Computed values

With DFT-r2SCAN, we obtain for Ge3 La2 Zn2 (Cmcm) a ratio of absorption cross-section to particle volume for a small sphere suspended in water at wavelengths of 400 to 700 nm of 14 μm²/μm³ and a ratio of absorption cross-section to particle volume for a small sphere suspended in water at wavelengths of 700 to 1350 nm of 5.6 μm²/μm³.